Task: estimate the PBEsol+DMFT result for ZrMnZn3Hg (R3m).
Answer: largest lasting moment of a d shell in the paramagnet 2.255 μB and largest instantaneous moment of a d shell 2.887 μB

Task: estimate the PBEsol+DMFT result for a 2D form of nickel dioxide (bilayer, one layer rotated by 180°, O directly above O).
Answer: largest lasting moment of a d shell in the paramagnet 0.000 μB and largest instantaneous moment of a d shell 1.191 μB

Q: What does PBEsol+DMFT give for Cr$_2$Rh (Fd$\bar{3}$m, cubic)?
A: The largest lasting moment of a d shell in the paramagnet is 0.192 μB, the largest instantaneous moment of a d shell is 1.934 μB and the mass enhancement of the quasiparticles is 1.238.

Task: estimate the PBEsol+DMFT result for CrTi2HfC2N2 (Cm) (2 + 2 superlattice).
Answer: largest lasting moment of a d shell in the paramagnet 1.726 μB and largest instantaneous moment of a d shell 2.430 μB